Within r²SCAN+rVV10, the etch step (*Ge)2(*GeH)Ge(OH) + HBr(g) → (*Ge)(*GeH)GeBr(OH) + *GeH (HBr breaking the Ge-Ge back bond) on Ge(100)-(2×1), with one OH and one H on each dimer, and every OH on the same side of the row (at the Ge that starts bonded to O at 1.80, Ge at 2.44, Ge at 2.45 and Ge at 2.52 Å, whose 2.44 Å bond breaks, 1.28 nm² cell) is found to have a ΔZPE_rxn (separated reactants → product) of 0.07 eV.

The ligand transfer F* + AlCl(CH3)2 → CH3* + AlFCl(CH3), which hands CH3 to a top Zr atom (originally bonded to 5 F and 3 O; already with 2 CH3 in place of as many F) on fluorine-terminated m-ZrO2(-111) with a F surface density of 18.0 nm⁻² (1.33 nm² surface cell) was studied in r²SCAN+rVV10 (remark: a surface atom is also pulled from its site; the starting surface has a lower form; the surface is metastable, as it has a lower form), where its zero-point contribution to the reaction energy with reactants and products both at infinite separation equals -0.03 eV.

Within r²SCAN+rVV10, the etch step *TaF2 + *F → TaF3(g) (the Ta is an adatom, and takes F from the terrace) on Ta(110) with 7.3 F per nm² on its terrace (1.23 nm² cell) (remark: a structure isn't fully relaxed) is found to have a zero-point correction to the reaction energy to the separated products of -0.03 eV.